DFT results

With DFT (PBEsol), we obtain for CsMg4PAs2 (P4/mmm) (remark: without LO-TO splitting) a highest phonon wavenumber at q = 0 (without LO–TO splitting) of 318 cm^-1.